Simulation summary

[rev-vdW-DF2] TiBr adsorbed on Al-terminated Al3Ti(110) precovered with 5.7 Al(CH3) per nm², 1.4 nm² cell (remark: this method missed its lab check on clean surfaces; the layer rearranges into a lower form than its reference; the program warned about an electronic state; the search may have missed a lower arrangement of the layer): E_ads − E_ads(clean surface), positive if weaker = -0.70 eV
[r2SCAN with semicore states] amorphous Ga-Zn oxide (Ga:Zn = 5:1), O atom (bonded to 3 Ga and 1 Zn at 1.87 to 2.06 Å), defect-free, quenched sample 5 (remark: such values missed their lab check; a learned potential made the glass): oxygen-17 quadrupolar coupling C_Q = -2.69 MHz
[r2SCAN+rVV10] O3 adsorbed on bare 4H-SiC(11-20), coverage 0.93 per nm², reacted: split into 3 × O (on Si), 2 O-O bonds opened (remark: this method missed its lab check; other products may be lower): reactive adsorption energy relative to the gas-phase molecule (negative = exothermic) = -10.39 eV
[r2SCAN with semicore states] amorphous 1:4:1 indium-gallium-zinc oxide, O atom (bonded to 2 Ga and 1 Zn at 1.83 to 1.93 Å), melt-quench model no. 6, without defects (remark: such values missed their lab check; a learned potential made the glass): oxygen-17 quadrupolar coupling C_Q = 5.88 MHz
[transition-state theory on HSE06-D3(BJ)//r2SCAN+rVV10] clean InSb(110), reaction CBr4(g) → CBr3* + Br* (dissociative adsorption; CBr3 goes to the Sb atom and Br to the In atom) at two bonded surface atoms (bare In and bare Sb), 1.80 nm² cell (remark: r2SCAN+rVV10 missed its lab check on barriers; its electronic state is in doubt; this method's largest rise lies between other states): log10 of the rate coefficient in s⁻¹ for the barrier crossing out of an intermediate at 300 °C = 7.8, log10 of the rate coefficient in s⁻¹ for the barrier crossing out of an intermediate at 400 °C = 8.5, log10 of the rate coefficient in s⁻¹ for the barrier crossing out of an intermediate at 500 °C = 8.9
[RPBE] Mn at the coincidence interface of Mo(110) with N-terminated TiN(111), one solute atom per 0.98 nm², matched at 14:13 surface cells, rotated by 0.8°, TiN strained by 0.2% and -2.7% (remark: not checked against measurements; an idealized interface, with no sites tried inside the TiN): E_seg,min (from a bulk Mo substitutional site, negative if bound) = -0.16 eV
[PBEsol on HSE06 geometries] polar orthorhombic hafnium dioxide (space group Pca21, orthorhombic), complex formed by a F-on-O substitution and a F-on-O substitution, charge +1, spin 1/2, on the O site with 3 Hf at a mean 2.10 Å and the O site with 3 Hf at a mean 2.10 Å, about C1 symmetry, nucleus: F with 3 Hf at 2.14 to 2.31 Å, part of the defect, 2.31 Å from the atom with the most spin (remark: this charge is never the stable one; the electron may be partly the host's own; in a test radical the isotropic part was over 25% off the all-electron value): isotropic ¹⁹F hyperfine coupling constant = 157 MHz, anisotropic ¹⁹F hyperfine constant b (A∥ = a + 2b) = 29.6 MHz
[HSE06] rhombohedral LaAlO3 (space group R-3c), interstitial Ag (remark: a further charge may be stable; a lower state may be missing; this method missed its lab check): maximum stable charge state = 3 e
[PBE0-D3(BJ) on r2SCAN+rVV10 geometries] non-crystalline La2Hf2O7, reaction La-O + HF → La-F + H-O of one molecule with one La-O bond, single typical site, bond length 2.58 Å, first shell of target La: 9 O, of leaving O: 2 Hf and 2 La, angles to the bond at O: 92°, 98°, 140° (remark: a learned potential made the glass): calculated supercell bandgap at the Γ point prior to insertion of the molecule = 6.05 eV
[r²SCAN] threefold-coordinated Ga atom with one dangling bond and three N neighbours, near the interface between Al2SiO5 and GaN(0001), 0.9 Å into the GaN from interface 1, the Ga face, (0001), of GaN against Al2SiO5, total charge 0, reaction: among the atoms of Ga• + H2, a step that breaks H-H and forms Ga-H (remark: one path at one site in one model; the end was held apart, and is no minimum; not checked against measurements): final-state energy relative to the isolated neutral dangling bond and gas-phase H2 = 1.46 eV
[ωB97M-V/SMD//B3LYP-D4] Si–Si bond cleavage in the silicon cluster model SiH(SiH3)F-SiH3 by OH⁻ in the presence of N(CH3)4⁺ in aqueous solution, explicit solvation by 3 extra waters, 1 molar etchant in preassociated form, associative channel (remark: this method missed its lab check): electronic energy of the pre-reaction complex with respect to the separated reactants = -21.1 kJ mol⁻¹, electronic energy of the intermediate (IM, adduct) relative to the separated-reactant asymptote = -92.4 kJ mol⁻¹, TS2 electronic energy relative to the reactant asymptote, Si-Si cleavage with H transfer = -58.9 kJ mol⁻¹, electronic energy of the post-reaction complex with respect to the separated reactants = -176.0 kJ mol⁻¹
[HSE06 ΔSCF on r2SCAN+rVV10 geometries] bare hexagonal La2O3(0001) surface, surface O atom (bonded to O and 3 La; 1.5 Å below the adsorbate-free surface's top heavy atom) beside reacted XeF2 (split into Xe (on La) and 2 × F (on La)), adsorbed at a surface density of 0.83 × 10¹⁴ per cm² (remark: its lab check passed, but had no case like this; other products may be lower; a little less sure, as it converged slowly): EB(O 1s) (adsorbate-free surface E_vac = 0, calibrated to one experimental line) = 536.17 eV
[r²SCAN] N on O's site with added H near the interface of amorphous Al2O3 on amorphous InGa3Zn2O8, 0.2 Å into the amorphous InGa3Zn2O8 from interface 1 (remark: one site in one model; a nearby site is lower; a lower state of another sort isn't counted; includes a wider rearrangement of the stack; the passivant doesn't stay bonded at the defect; an unsure charge correction; not checked against measurements): E_bind (> 0 if bound) relative to interstitial H 5.5 Å into amorphous InGa3Zn2O8, EF at mid-gap (a-InGa3Zn2O8) = -0.07 eV
[LAK on r2SCAN geometries] amorphous 2:3:1 indium-gallium-zinc oxide, Ga atom (with a share of the trapped electrons; neighbours O at 1.88, 1.91 and 1.95 Å; nearest metal In at 2.65 Å; 1.81 Å from the defect) at an O vacancy (charge 0; the missing O was bonded to 1 In and 2 Ga; nearest metals In at 1.3 Å, Ga at 1.8 Å, Ga at 2.4 Å, In at 3.3 Å and Zn at 3.5 Å) (remark: such values missed their lab check; a learned potential made the glass): nuclear quadrupole coupling constant C_Q of ⁷¹Ga = -21.3 MHz, η (EFG) = 0.24
[r²SCAN] amorphous 2:1:2 indium-gallium-zinc oxide, O atom (neighbours In at 2.03 Å (which has 4 O), Zn at 2.05 Å (3 O), In at 2.13 Å (5 O), In at 2.29 Å (6 O); 2.96 Å from the defect) at an O vacancy with one H 2.2 Å away (charge -1; as H on metal; the missing O was bonded to 1 In and 3 Zn; the metals nearest to the vacant site are Zn at 1.5 Å, In at 1.9 Å, Zn at 2.4 Å, Zn at 2.5 Å and Zn at 3.7 Å) (remark: not checked against measurements; a learned potential made the glass; metals trap two of the electrons, and in HSE06 such forms are almost never as stable as charge +1; without the cell's charged background, about 0.2 eV higher per unit of positive charge; with the core hole its sign may differ): initial-state oxygen 1s core-electron binding energy minus its mean value in the film without defects = 0.28 eV, O 1s BE shift (initial state only, same atom, defective minus pristine) = -0.24 eV
[RPBE] Co diffusion along the symmetric tilt grain boundary of hcp Ru with boundary plane (10-12) and tilt axis [1-210] (remark: the same calculation in r2SCAN missed its lab check): diffusion barrier of the Co_RuV_Ru pair along [1-210] = 2.44 eV, diffusion barrier of the Co_RuV_Ru pair along [10-1-1] = 2.45 eV, barrier to cobalt migration by an interstitial or interstitialcy mechanism along [1-210] = 0.71 eV
[RPBE//rev-vdW-DF2] SiHCl3(ads) → SiHCl2(ads) + Cl(ads) on Si-terminated CoSi2(111), CH2CHCH2-precovered at 6.3 nm⁻², slab cell with a surface area of 1.12 nm² (remark: the surface itself rearranges; the layer rearranges into a higher form than its reference, and a lower one may exist; an adsorbed state may be short-lived; the search may have missed a lower arrangement of the layer; the barrier may be too low, as DFT didn't follow the whole path): Ea of the reverse step, with the products adsorbed apart as the reference = 2.95 eV
[PW6B95-D3(BJ)//ωB97X-D3(BJ)] the gas-phase silylation MoBr4 + Si2Cl6 → Mo(SiCl3)Br3 + SiBrCl3 (remark: not checked against measurements): H(products) − H(reactants) at 298 K = -0.5 kJ mol⁻¹
[r²SCAN] amorphous Ga2O3 (a-Ga2O3), Ga atom (bonded to 5 O; 3.89 Å from the defect) at interstitial H (charge -1; as H on metal; nearest metals Ga at 1.6 Å, Ga at 2.0 Å, Ga at 3.1 Å, Ga at 3.6 Å and Ga at 3.6 Å) (remark: not checked against measurements; a learned potential made the glass; usually not the lowest form at this charge; without the cell's charged background, about 0.2 eV higher per unit of positive charge; with the core hole its sign may differ): initial-state gallium 1s core-electron binding energy minus its mean value in the film without defects = 0.15 eV, Ga 1s BE shift (initial state only, same atom, defective minus pristine) = 0.04 eV
[DD-r2SCAN] hexagonal gallium(III) nitride, complex formed by a Li-on-Ga substitution and a Mg-on-Ga substitution, net spin moment: 1 μB for charge -2, 0 μB for charge -3 (remark: the pair isn't bound at some charges): generalised configuration coordinate offset ΔQ between the -2 and -3 charge states = 1.71 amu^½ Å, maximum atomic displacement between charge states -2 and -3 = 0.21 Å
[HSE06-D3(BJ)//r2SCAN+rVV10] NH2/NH-terminated β-Si3N4(0001) (6.0 and 6.0 nm⁻², respectively), reaction N-H* + Al2Me6 → N-Al2Me5* + CH4 (first ligand exchange), A_cell = 1.50 nm² (remark: r2SCAN+rVV10 missed its lab check on barriers; a lower path may exist): reaction barrier with respect to the adsorbed initial state = 1.45 eV, E(TS) − E(separated reactants) = 0.16 eV, E(TS) − E(adsorbed products) = 1.18 eV
[r2SCAN+rVV10] one Se atom on free-standing graphene with a single C vacancy whose 3 rim atoms are replaced by N, at the top of the permeation barrier (remark: bonds of the sheet break open): highest harmonic vibrational frequency of the guest (sheet fixed) = 327 1/cm, 2nd largest harmonic wavenumber from the guest-only partial Hessian (sheet frozen) = 271 1/cm
[PBEsol on r2SCAN geometries] V2N (divanadium nitride) (space group P-31m, trigonal), Mn-on-N substitution, most stable of the symmetry-inequivalent sites, chemical-potential limits from the pure elements or the onset of spontaneous vacancies, other compounds neglected (remark: not checked against measurements): solution energy of Mn under V-rich conditions, relative to bulk Mn = 2.61 eV, solution energy of Mn under N-rich conditions, relative to bulk Mn = 5.99 eV
[r2SCAN on HSE06 geometries] monoclinic ZrO2 (space group P21/c), Cl on O's site next to La on Zr's site, charge -1, spin 1/2, on the O site with 3 Zr at a mean 2.09 Å, about C1 symmetry, nucleus: Zr with 6 O at 2.05 to 2.30 Å and 1 Cl at 2.49 Å, with the most spin (remark: hardly checked against measurements for such a metal; the orbital term is left out, and may be large; the isotropic part lacks core polarization; in a test radical the isotropic part was over 25% off the all-electron value): ⁹¹Zr anisotropic hyperfine coupling constant b (A∥ = a + 2b) = 8.21 MHz